At the MACE-MPA-0+D3(BJ) (machine-learned potential) level, a (1 0 0) slab of K4IrO4 (I4/m) (7.8-Å-thick slab) shows a surface energy of 0.7 J/m2.
At the PET-OMat-S+D3(BJ) (machine-learned potential) level, ordered Hf0.5Zr0.5SnS2Se2 (C2/m) shows an enthalpy of formation of -0.9 eV/atom.